Calculated properties

Crystal & System & Method & Remark & Result \\
\hline
anatase-phase TiO$_2$ in which 1 Be and 2 Sb replace Ti atoms in a cell of 16 formula units & stress-free P1 cell, most stable atomic arrangement found, axes from the ideal anatase lattice (a ≤ b), evaluated for a single domain at 0 K with strain clamped & GGA-PBEsol & the same calculation in r2SCAN+rVV10 missed its lab check; the cell is polar, so this may be a frozen ferroelectric's response & relative permittivity ε$_r$ in the a direction from the D–E chord between ±1 MV/cm 55.0; electric-field-induced polarisation at 1 MV/cm along the stiffer of the ±a directions 4.68 μC/cm2; ESD at 1 MV/cm along a (stiffer bias polarity) 2.26 J/cm³; P$_{ind}$ at 1 MV/cm along the more polarizable of +a and −a 4.88 μC/cm2; energy-storage density W at E = 1 MV/cm (E ∥ a, softer sense) 2.36 J/cm³ \\
perovskite BaTiO3 with 1 Ca for Ba and 1 Hf for Ti in 8 formula units & one quasi-random cell, stress-free, space group R3m, pseudocubic axes a ≤ b ≤ c, single domain at 0 K and fixed strain & GGA-PBEsol & the same calculation in r2SCAN+rVV10 missed its lab check; the cell is polar, so this may be a frozen ferroelectric's response & differential permittivity along c averaged over fields from −1 to +1 MV/cm 62.1; induced dipole moment per unit volume at 1 MV/cm along +c or −c, whichever is dielectrically stiffer 4.60 μC/cm2; stored energy density at 1 MV/cm along c (stiffer field polarity) 2.21 J/cm³; field-induced polarization at 1 MV/cm along c (softer field polarity) 6.23 μC/cm2; stored energy density at 1 MV/cm along c (softer field polarity) 3.39 J/cm³ \\
rock-salt CaO with 2 Sr for Ca in 16 formula units & one quasi-random cell, stress-free, space group Fmmm, pseudocubic axes a ≤ b ≤ c, single domain at 0 K and fixed strain & DFT-LDA & not checked against measurements & differential permittivity along c averaged over fields from −1 to +1 MV/cm 16.3; induced polarization along c at 1 MV/cm 1.36 μC/cm2; energy storage density at 1 MV/cm along c 0.68 J/cm³ \\
perovskite BaTiO3 with 4 Nd for Ba and 4 Al for Ti in 8 formula units & one quasi-random cell, stress-free, space group Cc, pseudocubic axes a ≤ b ≤ c, single domain at 0 K and fixed strain & r2SCAN+rVV10 with PBEsol's Born charges and ε∞ & this method missed its lab check & differential permittivity along c averaged over fields from −1 to +1 MV/cm 74.1; induced dipole moment per unit volume at 1 MV/cm along +c or −c, whichever is dielectrically stiffer 6.09 μC/cm2; stored energy density at 1 MV/cm along c (stiffer field polarity) 2.94 J/cm³; field-induced polarization at 1 MV/cm along c (softer field polarity) 6.85 μC/cm2; stored energy density at 1 MV/cm along c (softer field polarity) 3.45 J/cm³ \\
a (001) superlattice of anatase TiO2 and SiO2 & 5 and 1 cation planes in turn, stress-free, space group I-4m2, the ideal anatase cell's axes a ≤ b, single domain at 0 K and fixed strain & GGA-PBEsol & the same calculation in r2SCAN+rVV10 missed its lab check; functionals give different space groups & mean out-of-plane relative permittivity over a field sweep of ±1 MV cm⁻¹ 19.4; electric-field-induced polarisation along the stacking direction at 1 MV/cm 1.63 μC/cm2; stored energy density at an out-of-plane field of 1 MV/cm 0.82 J/cm³ \\
perovskite BaTiO$_3$ supercell of 8 formula units with 1 Ti replaced by Sc and another 1 by Nb & lowest-energy ordering found, stress-free Cm structure, pseudocubic setting with a ≤ b ≤ c, clamped single-domain response at 0 K & r2SCAN+rVV10 with PBEsol's Born charges and ε∞ & this method missed its lab check; seems to include a switch that may be irreversible; the cell is polar, so this may be a frozen ferroelectric's response & ε$_r$ along b between E = −1 and +1 MV/cm 141; ΔP$_b$ at 1 MV/cm (stiffer polarity) 4.84 μC/cm2; energy storage density at 1 MV/cm along b, in the stiffer direction 2.23 J/cm³; field-induced polarization at 1 MV/cm along b in the softer sense 19.93 μC/cm2; W$_{st}$ (1 MV/cm, E ∥ b, softer sense) 6.67 J/cm³ \\
perovskite KTaO3 with 4 Na for K in 8 formula units & one quasi-random cell, stress-free, space group Pmmm, pseudocubic axes a ≤ b ≤ c, single domain at 0 K and fixed strain & DFT-LDA & the same calculation in r2SCAN+rVV10 missed its lab check; functionals give different space groups; the soft mode is very sensitive to the pseudopotentials & relative permittivity ε$_r$ in the a direction from the D–E chord between ±1 MV/cm 183; change in a-axis polarization from 0 to 1 MV/cm 16.13 μC/cm2; energy-storage density W at E = 1 MV/cm (E ∥ a) 5.49 J/cm³ \\